r²SCAN+rVV10//rev-vdW-DF2 run on reaction Ru(CH2CHCH2)2(cod)* → Ru(CH2CHCH2)2* + cod* on Ru(0001), cod: 1,5-cyclooctadiene (remark: this method puts whole depositions too far uphill) finished: ΔE of reaction with adsorbates at infinite separation = -3.02 eV
RPBE//rev-vdW-DF2 run on decomposition of surface-bound H2O to surface-bound OH and H on Mo(110) with 8.0 coadsorbed O atoms per nm², 1.12 nm² cell (remark: not checked against measurements) finished: ΔE of reaction with adsorbates at infinite separation = -0.60 eV